Calculated properties

- ordered Hf0.5Zr0.5O2 (Pc), H_i–Mg_Hf center, polar orthorhombic phase, Hf and Zr in alternate (001) planes, charge 0, spin 1/2, about C1 symmetry, nucleus: Zr with 7 O at 2.02 to 2.28 Å, 2.27 Å from the atom with the most spin: r2SCAN on HSE06 geometries (remark: this charge is never the stable one; the isotropic part lacks core polarization; in a test radical the isotropic part was over 25% off the all-electron value) ⁹¹Zr dipolar hyperfine term T (A∥ = a_iso + 2T) 0.28 MHz